When AlCuNi (space group P4mm) is calculated with vdW-DF-cx, the near-Fermi-level density of states (DOS, window half-width ≈ 0.2 eV) is 0.511 states/eV per atom.